Simulation summary

Q: What does PBE give for tetragonal CsScHf₂O₆ (space group P4/mmm) (remark: doubtful)?
A: The hole effective mass (harmonic mean over directions) is 1.194 m_0.

Task: estimate the PBEsol result for trigonal ordered Mg₀.₂₅Zn₀.₇₅O (space group P3m1) (biaxially strained by -0.8% in the (0001) plane).
Answer: hole effective mass (harmonic mean over directions) 0.629 m_0, strain energy E_s 1.086 meV per atom and average in-plane stress (σ_xx + σ_yy)/2 (tensile > 0) -1.711 GPa